First-principles data

When ordered MnHg$_{0.5}$Cd$_{0.5}$ (space group Fm-3m) (+2.4% uniaxial strain along [111], other dimensions held) is calculated with PBE, the magnetic moment is 0.00 μB/atom.
When CdZn3S4 (space group P3m1) is calculated with Stillinger-Weber (force field), the volume is 21.0 Å³/atom.
We ran PBEsol on PbSn$_3$O$_8$ (space group Cmmm) and found that its lattice constant a is 6.816 Å, its lattice constant b is 6.836 Å, its lattice constant c is 6.531 Å, its density is 7.545 g/cm³ and its mean distance to the nearest neighbour is 2.078 Å.
We ran PBEsol on Ti$_2$RuAl$_3$ (space group I-4m2) (+2.4% biaxial strain in the (001) plane) and found that its lattice constant a is 4.121 Å, its lattice constant c is 22.07 Å, its density is 4.923 g/cm³, its mean distance to the nearest neighbour is 2.665 Å, its shortest distance from Al to its first shell of neighbours is 2.566 Å and its longest distance from Al to its first shell of neighbours is 2.924 Å.
When a nanosheet of TaRhS$_4$ is calculated with LDA, the electron affinity is 5.67 eV.
When damiaoite (PtIn$_2$) is calculated with PBEsol, the bulk modulus is 110 GPa.
We ran r2SCAN on Al4P3As (space group Cm) (remark: doubtful) and found that its electron effective mass is 0.32 m_e.
When ordered Ta$_{0.5}$Nb$_{0.5}$P (space group Imm2) (-2.4% biaxial strain in the (010) plane) is calculated with SevenNet-0 (machine-learned potential), the lowest optical phonon at the zone centre (negative if imaginary) is 112.1 cm⁻¹.